Calculated properties

| compound | system | method | remark | Fermi-level-independent charge state within the band gap of Si [e] |
|---|---|---|---|---|
| near-interface V_Si in the HfO₂/SiO₂/Si(110) gate stack | 0.6 Å into the Si from interface 4, the lower (110) face of Si against SiO2, at a site bonded to 1 O + 3 Si | hybrid DFT (HSE06) | one site in one model; shallow levels aren't counted; the defect moves or rebonds away from this site; includes a wider rearrangement of the stack | 0.00 |
| SiO₂ on a Si(001) substrate (model #2) | Si dangling bond (backed by three Si, a centre of the Pb family) with added H near the interface, 1.1 Å into the Si from interface 1 | hybrid DFT (HSE06) | one site in one model; shallow levels aren't counted; a lower structure may be missing | 0.00 |
| Sn on Si's site near the interface of Si4O5N2 on Si(001) | 1.2 Å into the amorphous Si4O5N2 from interface 2, at a site bonded to 1 N + 3 O | HISS | one site in one model; shallow levels aren't counted; includes a wider rearrangement of the stack | 0.00 |